DFT results

Ca2CdO3 (space group C2/m) by r2SCAN+rVV10 => modulus of rigidity 69 GPa, modulus of elasticity 177 GPa
Cu2O3 (space group R-3c) by r2SCAN+U => total magnetic moment per atom 0.00 Bohr magnetons per atom
CoAl4 (space group Cmmm) by DFT-r2SCAN => theoretical density 3.71 g cm⁻³, formation energy ΔEcp relative to the most competing phases 72 meV/atom, cohesive energy 4.05 eV/atom, DOS at EF 0.20 per eV per atom
Ba2HfTaO6 (space group Fm-3m), (210) surface by DFT-r2SCAN => WF 1.80 eV